With DFT-r2SCAN, we obtain for a near-interface O vacancy with 2 incorporated H atoms in an amorphous Al2O3/bixbyite In2O3(001) stack (2.4 Å past interface 1 into the bixbyite In2O3) (remark: one site in one model; not checked against measurements) a binding energy (positive if bound) relative to 2 separate atoms of interstitial H 7.3 Å into the bixbyite In2O3 (Fermi level at the CBM of bixbyite In2O3) of 0.08 eV.